o-HfO2 (space group Pca21), Sc_Hf–Ta_Hf, charge -1, spin 1/2, about C1 symmetry, nucleus: Sc with 7 O at 2.12 to 2.34 Å, part of the defect, 3.67 Å from the atom with the most spin; PBEsol on HSE06 geometries (remark: not checked against measurements; the electron may be partly the host's own); nuclear quadrupole coupling constant of ⁴⁵Sc 10.8 MHz
HfZrO4 (space group Pc), F_O–Sc_Hf, polar orthorhombic phase, Hf and Zr in alternate (001) planes, charge +1, spin 1/2, on the O site with 2 Hf and 1 Zr at a mean 2.11 Å, about C1 symmetry, nucleus: Sc with 6 O at 2.07 to 2.25 Å and 1 F at 2.15 Å, part of the defect, 2.25 Å from the atom with the most spin; DD-PBE0 on HSE06 geometries (remark: not checked against measurements; a lower, rearranged state exists); nuclear quadrupole coupling constant of ⁴⁵Sc 17.1 MHz